Simulation summary

hybrid DFT (HSE06) predicts that Ca3PuN4 (space group C2/m, no. 12) has a calculated minimum direct band gap of 1.77 eV.

r²SCAN+rVV10 predicts that elpasolite Cs2NaLuCl6 (space group Fm-3m, no. 225) has a calculated minimum direct band gap of 5.94 eV.

GW (G0W0@r²SCAN) gives cubic Rb2KGaF6 a calculated minimum direct band gap of 10.89 eV, a Z_VBM of 0.81, a Z factor at the conduction band edge of 0.90, a calculated E_gap with SO coupling of 10.88 eV and a calculated minimum direct band gap with spin-orbit coupling of 10.88 eV.

hybrid DFT (HSE06) predicts that Mn3OF8 (space group P-1, no. 2) has a calculated minimum direct band gap of 2.01 eV.

GW (G0W0@HSE06) gives CdZnSn2Sb4 (space group I-4, no. 82) a calculated minimum direct band gap of 0.35 eV, a Z_VBM of 0.75 and a Z factor at the conduction band edge of 0.76.

hybrid DFT (HSE06) predicts that CsNaFe2I8 (space group P-3, no. 147) has a calculated minimum direct band gap of 2.38 eV and a calculated E_gap with SO coupling of 2.17 eV.

hybrid DFT (HSE06) gives Rb2CuHCl6 (space group I4/mmm, no. 139) a calculated minimum direct band gap of 1.81 eV and a calculated E_gap with SO coupling of 1.78 eV.

hybrid DFT (HSE06) predicts that NaOsO2F2 (space group P21/c, no. 14) has a calculated minimum direct band gap of 2.11 eV.

hybrid DFT (HSE06) predicts that Cs3K3MnBr8 (space group R-3m, no. 166) has a calculated minimum direct band gap of 4.50 eV.

hybrid DFT (HSE06) predicts that SrCaCuO3 (space group C2/m) has a calculated minimum direct band gap of 3.49 eV.

hybrid DFT (HSE06) gives Y2HfS5 (space group Pnma, no. 62) a calculated minimum direct band gap of 2.05 eV, a calculated E_gap with SO coupling of 2.02 eV and a calculated minimum direct band gap with spin-orbit coupling of 2.02 eV.

hybrid DFT (HSE06) predicts that K3CrPu2Se6 (space group C2/m, no. 12) has a calculated minimum direct band gap of 1.45 eV.

hybrid DFT (HSE06) predicts that Sr5Ga2P6 (space group Pbam, no. 55) has a calculated minimum direct band gap of 0.73 eV and a calculated E_gap with SO coupling of 0.73 eV.

r²SCAN+rVV10 predicts that Ag2GeTe3 (space group Cmc21, no. 36) has a calculated minimum direct band gap of 0.35 eV and a calculated E_gap with SO coupling of 0.12 eV. In the lab, Ag2GeTe3 (phase not stated) shows a band gap of 0.25 eV (electrical).

hybrid DFT (HSE06) predicts that Gd2V2O7 (space group C2, no. 5) has a calculated minimum direct band gap of 2.57 eV.

hybrid DFT (HSE06) gives RaRhIrO6 (space group P312) a calculated minimum direct band gap of 0.63 eV and a calculated E_gap with SO coupling of 0.00 eV.